Calculated properties

1. Ba2NiF6 (space group P-3m1): SCAN+rVV10 total magnetic moment per atom 0.2 μB per atom
2. BaMnAs2O8 (110) (space group C2/m), 8.9 Å thick film: PBEsol+U (remark: not the ground state) total magnetic moment per atom 0.2 μB per atom
3. Fe2NiB2 (space group Immm): PBEsol total magnetic moment per atom 0.7 μB per atom
4. AgCoCl3 (space group Cmc21), sheet, 2 layers: EV93 (remark: not the ground state) total magnetic moment per atom 0.6 μB per atom
5. Hf2VSe3Te3 (space group Cm), 2D sheet, 2 monolayers: HSE06+D3(BJ) total magnetic moment per atom 0.2 μB per atom
6. Ti2Ag3 (100) (space group P4/nmm), 5.0 Å thick film: r2SCAN (remark: doubtful) total magnetic moment per atom 0.4 μB per atom
7. Co3Si (space group Cmcm), (100) surface, 9.3 Å film: BLYP total magnetic moment per atom 0.8 μB per atom
8. CoSb2O3Br2 (space group P-1): vdW-DF2 (remark: not the ground state) total magnetic moment per atom 0.4 μB per atom
9. Fe8Sn (001) (space group I4/mmm), 5.3 Å thick film: HSE06 total magnetic moment per atom 2.6 μB per atom
10. Sr3Co2O4Cl2 (101) (space group I4/mmm), 11.4 Å thick film: PBEsol total magnetic moment per atom 0.4 μB per atom
11. MoIr2Co (space group I4/mmm): mBEEF total magnetic moment per atom 0.5 μB per atom
12. Ir2NiO6 (space group P42/mnm): optB88-vdW total magnetic moment per atom 0.1 μB per atom